Simulation summary

Y-doped polar orthorhombic Hf<sub>0.25</sub>Zr<sub>0.75</sub>O<sub>2</sub> (Pca2₁) with Y on 6.25% of cation sites and charge-compensating vacancies on 1.56% of O sites, fully relaxed Zr<sub>23</sub>Hf<sub>7</sub>Y<sub>2</sub>O<sub>63</sub> supercell, one special quasi-random structure | DFT (PBEsol) | mean static dielectric constant at fixed strain: 25.4 | static dielectric constant along the long a axis at fixed strain: 21.9 | low-frequency dielectric constant along [010], clamped cell: 27.1 | clamped static relative permittivity along the polar axis c: 27.2
monoclinic (P21/c) HfO2 with La on 3.12% of the cation sites and V on 3.12% of the cation sites, stress-free, one quasi-random Hf30LaVO64 cell | r2SCAN meta-GGA | mean static dielectric constant at fixed strain: 20.0 | ε<sub>min</sub>^S (static, smallest principal value): 15.8 | intermediate principal clamped static permittivity ε^S: 20.8 | largest principal static relative permittivity ε^S: 23.4
perovskite cell of 8 BaTiO<sub>3</sub> units with 1 of its titanium atoms replaced by cerium, stress-free R3m reference state, axes a<sub>pc</sub> ≤ b<sub>pc</sub> ≤ c<sub>pc</sub>, monodomain at 0 K, fixed-strain boundary conditions | r²SCAN+rVV10 with PBEsol's Born charges and ε∞ (remark: this method missed its lab check; the cell is polar, so this may be a frozen ferroelectric's response) | isotropic average of the static dielectric tensor: 30.8 | ε<sub>s</sub> along a: 30.8 | static dielectric tensor component ε<sub>bb</sub>: 30.8 | static dielectric constant along c: 30.8
polar orthorhombic (Pca21) Hf0.5Zr0.5O2 with N on 3.12% of the anion sites and compensating vacancies on 1.56% of the O sites, (001) film at -2% biaxial strain, one quasi-random Hf16Zr16O61N2 cell | r2SCAN meta-GGA (remark: not checked against measurements) | mean static dielectric constant at fixed strain: 21.8 | out-of-plane static dielectric constant at fixed strain: 23.8 | average high-frequency dielectric constant ε<sub>∞</sub>: 4.96 | static dielectric constant along the long a axis at fixed strain: 19.2 | low-frequency dielectric constant along [010], clamped cell: 22.3 | clamped static relative permittivity along the polar axis c: 23.8
monoclinic (P21/c) Hf0.5Zr0.5O2 with Ca on 3.12% of the cation sites and W on 3.12% of the cation sites, stress-free, one quasi-random Hf15Zr15CaWO64 cell | DFT (PBEsol) | mean static dielectric constant at fixed strain: 20.0 | ε<sub>min</sub>^S (static, smallest principal value): 16.3 | intermediate principal clamped static permittivity ε^S: 20.9 | largest principal static relative permittivity ε^S: 22.8
P21/c ZrO<sub>2</sub> co-doped with 3.12% Y on the cation sublattice and 1.56% Cl on the anion sublattice, fully relaxed Zr<sub>31</sub>YO<sub>63</sub>Cl supercell, one special quasi-random structure | HSE06 hybrid DFT | mean static dielectric constant at fixed strain: 19.7 | ε<sub>min</sub>^S (static, smallest principal value): 16.6 | intermediate principal clamped static permittivity ε^S: 20.3 | largest principal static relative permittivity ε^S: 22.1
rutile TiO<sub>2</sub> codoped with 1 Be_Ti and 1 W_Ti per 16 f.u., energetically most favorable arrangement found, no external stress, P1 space group, axes of the rutile parent cell with a ≤ b, single-domain fixed-cell response at 0 K | DFT-LDA (remark: the same calculation in r2SCAN+rVV10 missed its lab check; the rutile cell is partly reconstructed; the rutile cell can't hold a distortion that may lower it; the cell is polar, so this may be a frozen ferroelectric's response; undoped rutile TiO2 comes out much too soft) | isotropic average of the static dielectric tensor: 111 | ε<sub>s</sub> along a: 86.1 | static dielectric tensor component ε<sub>bb</sub>: 102 | static dielectric constant along c: 143
Ca,Ta-codoped polar orthorhombic HfO<sub>2</sub> (Pca2₁) with 6.25% Ca and 12.5% Ta on the cation sites, fully relaxed Hf<sub>26</sub>Ta<sub>4</sub>Ca<sub>2</sub>O<sub>64</sub> supercell, one special quasi-random structure | r²SCAN+rVV10 (remark: the atoms moved further after the cell was relaxed, which leaves some stress) | mean static dielectric constant at fixed strain: 22.7 | static dielectric constant along the long a axis at fixed strain: 20.0 | low-frequency dielectric constant along [010], clamped cell: 25.0 | clamped static relative permittivity along the polar axis c: 23.2